Computed values

According to HSE06 hybrid DFT, kesterite Cu2CdGeSe4 (space group I-4) has an energy of formation of -0.46 eV/atom.

According to r²SCAN0, SrLa2TiO6 (space group C2/m) has a computed band gap of 5.77 eV.

According to OFR2, tetragonal Cu4Pd (space group I4/m, No. 87) (uniaxial [001] strain of +0.75%) has a density of states within about 0.2 eV of the Fermi level of 0.322 states/eV per atom, an energy relative to the unstrained cell of 0.205 meV/atom and a uniaxial stress, positive in tension of 0.567 GPa.

At the DFT-LDA level, cubic In3AlP4 (space group Pm-3m, No. 221) (remark: without LO-TO splitting) shows a top optical phonon of 292 cm-1.

At the rSCAN level, VCo3Se4 (space group P-43m) shows a density of states within about 0.2 eV of the Fermi level of 0.633 states/eV per atom.

According to HSE06 hybrid DFT, monoclinic Ag2BaSiSeS3 (space group Cm, No. 8) has a mean distance from Se to its nearest neighbour of 2.279 Å and a mean distance from S to its nearest neighbour of 2.126 Å.

According to BEEF-vdW, tetragonal RbKH2I4 (space group I422, No. 97) has a mean electron mass of 0.33 m_e.

At the r2SCAN meta-GGA level, monoclinic K2H2S (space group C2/c, No. 15) shows a volume of 20.5 Å³/atom.

At the SevenNet-l3i5 (machine-learned potential) level, tetragonal SnMg2SiAs4 (space group I-4, No. 82) shows a bulk modulus of 53 GPa.

At the r2SCAN meta-GGA level, Hf2O (space group P-3m1) shows a density of states within about 0.2 eV of the Fermi level of 0.214 states/eV per atom, a mean Fermi velocity of 7.049 10⁵ m/s, a Drude plasma energy (mean over directions) of 4.370 eV, a Drude plasma energy (in the basal plane) of 3.737 eV, a Drude plasma energy (along c) of 5.419 eV and a resistivity times mean free path, ρλ (mean over directions) of 18.83 10⁻¹⁶ Ω m².

At the r2SCAN meta-GGA level, monoclinic Bi2BaO4 (space group C2/m, No. 12) shows a static permittivity of 25.0.

According to HSE06 hybrid DFT, tetragonal CoMg (space group P4/mmm, No. 123) has a computed band gap of 0.00 eV.